{"compound": "amorphous As23Si19Ge18Se40", "method": "r²SCAN with HSE06's shift", "remark": "a learned potential made the glass", "RI at 1550 nm": 2.932}
{"compound": "glassy Ge41Te31As20Sb8", "method": "r²SCAN with HSE06's shift", "remark": "a learned potential made the glass", "RI at 1550 nm": 4.817}
{"compound": "glassy Te71Se15Ge14", "method": "r²SCAN with HSE06's shift", "remark": "a learned potential made the glass", "RI at 1550 nm": 4.356}
{"compound": "glassy Te55Se24Ge21", "method": "r²SCAN with HSE06's shift", "remark": "a learned potential made the glass", "RI at 1550 nm": 3.727}
{"compound": "glassy Te55Ge30Se15", "method": "r²SCAN with HSE06's shift", "remark": "a learned potential made the glass", "RI at 1550 nm": 3.836}
{"compound": "glassy Se68Ge32", "method": "r²SCAN with HSE06's shift", "remark": "a learned potential made the glass", "RI at 1550 nm": 2.484}
{"compound": "glassy Se60Ge23In17", "method": "r²SCAN with HSE06's shift", "remark": "a learned potential made the glass", "RI at 1550 nm": 2.836}
{"compound": "glassy Se30Ge27Sb23In20", "method": "r²SCAN with HSE06's shift", "remark": "a learned potential made the glass", "RI at 1550 nm": 4.893}
{"compound": "amorphous Si11Ag5Te84", "method": "r²SCAN with HSE06's shift", "remark": "a learned potential made the glass", "RI at 1550 nm": 4.387}
{"compound": "glassy Sb43S30Ga17Ge10", "method": "r²SCAN with HSE06's shift", "remark": "a learned potential made the glass", "RI at 1550 nm": 4.632}
{"compound": "glassy Se49Ge28As23", "method": "r²SCAN with HSE06's shift", "remark": "a learned potential made the glass", "RI at 1550 nm": 2.866}
{"compound": "amorphous Ge29Si14Te57", "method": "r²SCAN with HSE06's shift", "remark": "a learned potential made the glass", "RI at 1550 nm": 3.899}
{"compound": "glassy Si44Te38Se18", "method": "r²SCAN with HSE06's shift", "remark": "a learned potential made the glass", "RI at 1550 nm": 2.796}
{"compound": "glassy Ge47S26Si20Te7", "method": "r²SCAN with HSE06's shift", "remark": "a learned potential made the glass", "RI at 1550 nm": 3.932}
{"compound": "glassy Se70As23Si7", "method": "r²SCAN with HSE06's shift", "remark": "a learned potential made the glass", "RI at 1550 nm": 2.645}
{"compound": "glassy Se48Ge46In6", "method": "r²SCAN with HSE06's shift", "remark": "a learned potential made the glass", "RI at 1550 nm": 3.850}
{"compound": "glassy Te38Ge26Ag20Sb16", "method": "r²SCAN with HSE06's shift", "remark": "a learned potential made the glass", "RI at 1550 nm": 5.269}
{"compound": "glassy Te64Ge21In15", "method": "r²SCAN with HSE06's shift", "remark": "a learned potential made the glass", "RI at 1550 nm": 4.383}
{"compound": "glassy Ge28Se28Sb24Te20", "method": "r²SCAN with HSE06's shift", "remark": "a learned potential made the glass", "RI at 1550 nm": 4.232}
{"compound": "glassy Te48Ge23Sb18Se11", "method": "r²SCAN with HSE06's shift", "remark": "a learned potential made the glass", "RI at 1550 nm": 4.356}
{"compound": "amorphous In17As14Sn9Se60", "method": "r²SCAN with HSE06's shift", "remark": "a learned potential made the glass", "RI at 1550 nm": 2.893}
{"compound": "glassy Te35Sb31Ge25Ag9", "method": "r²SCAN with HSE06's shift", "remark": "a learned potential made the glass", "RI at 1550 nm": 5.365}
{"compound": "amorphous Ge43Te57", "method": "r²SCAN with HSE06's shift", "remark": "a learned potential made the glass", "RI at 1550 nm": 4.633}
{"compound": "amorphous As30Ge24S26Se20", "method": "r²SCAN with HSE06's shift", "remark": "a learned potential made the glass", "RI at 1550 nm": 2.819}